Calculated properties

Q: What does PBE give for a neutral missing Si atom (site 7 of 7) in Si$_{7}$C$_{3}$ in Cm, #8 (30-atom cell)?
A: The mean outward shift of the defect site's first shell of neighbours is -0.026 Å and the largest shift of a host atom is 2.072 Å.

Q: What does PET-OMat-S (machine-learned potential) give for TiVSi4 in P21/m?
A: The formation energy is -0.43 eV/atom.

Q: What does PBE give for a neutral H interstitial defect in BaCuB$_{2}$O$_{5}$ in C2, #5 (27-atom cell, from the pure elements)?
A: The formation energy is -0.32 eV.

Q: What does PBE give for the (10$\bar{1}$0) surface of AuCuGe$_{2}$ in P$\bar{3}$m1, #164 (13.7 Å film)?
A: The surface energy is 0.61 J/m2.

Experimentally, ZrN (Fm-3m) has a work function of 3.9 eV.
Task: estimate the PBE result for the (10-10) surface of ZrN in P63/mmc (11.0 Å film).
Answer: work function 3.41 eV

Q: What does PBE+D3 give for a sheet of ZnCl2 in P42/nmc (1 layer)?
A: The electron affinity is 3.42 eV.

Task: estimate the PBE result for the (110) surface of beta-LiPb in Pm-3m (14.9 Å film).
Answer: calculated band gap 0.00 eV

Task: estimate the PBE+D3(BJ) result for Zn$_{2}$PBr in R3m, #160 (remark: without LO-TO splitting).
Answer: highest zone-center phonon 356 cm-1